crystal, symmetry, system, functional, remark, result
rhombohedral RuPt4, R-3m, -, DFT-PBEsol, -, formation enthalpy 0.0 eV atom⁻¹
Li2HgGeTe4, I-42m, -, SevenNet-0 (machine-learned potential), -, K0 23 GPa
trigonal CdZn5S4Se2, P3m1, shear strain of +1.12% between the [11-20] and [1-100] directions, WC, -, calculated Eg (direct) 0.831 eV
orthorhombic Al3Ni2, Immm, (100)-plane biaxial strain: +1%, PET-MAD-S 1.6 (machine-learned potential), without LO-TO splitting, highest optical phonon frequency at Γ 355 cm⁻¹